Computed values

[WC] In2Se (C2/m) (remark: doubtful: it includes the strain energy of another functional's geometry): relative energy E_rel (reference: Pnnm structure) = -58.43 meV per atom